DFT results

Formula, Symmetry, System, Functional, Remark, Result
CoCu3, Pm-3m, "(111) surface, 6.1 Å film", PBE, doubtful: it includes the strain energy of another functional's geometry, surface energy γ 1.45 J m-2
AlIn4P3Sb2(010) surface, #8, 6.4 Å film, revPBE+D3(BJ), -, E_vac − E_VBM 4.97 eV
Al2As5GaIn2, #160, -, PET-OMat-S (machine-learned potential), -, atomic volume 25.9 Å3/atom
Pt2Si (diplatinum silicide), #157, "palladium-on-platinum substitution (11-fold site), 1 in 18", PBEsol, -, substitution energy -0.38 eV